Computed values

formula; functional; remark; result
Pt monomer on Ru(0001); r²SCAN+rVV10; -; "minimum adatom–Ru distance at the TS of the lowest-barrier hop 2.48 angstrom; transition-state height above the clean surface's topmost atom, for the lowest-barrier hop 2.03 angstrom; Bader charge at the transition state for the most favourable hop -0.40 e; absolute value of the Hirshfeld-projected spin moment on the adatom, easiest-hop TS 0.00 μB"
single Cu adatom on one layer of pseudomorphic Ru on Ir(111); r²SCAN+rVV10; "the program warned about an electronic state; the added element's arrangement is assumed"; "shortest interatomic distance to Ru at the equilibrium adsorption site (lowest in energy) 2.47 angstrom; elevation above the unadsorbed surface's outermost atom at the energetically lowest site 1.85 angstrom; net Bader charge at the lowest-energy adsorption site 0.07 e; adatom local spin magnetic moment, magnitude, by Hirshfeld analysis at the energetically most favourable site 0.00 μB; energy in the hcp hollow less that in the fcc hollow -0.041 eV"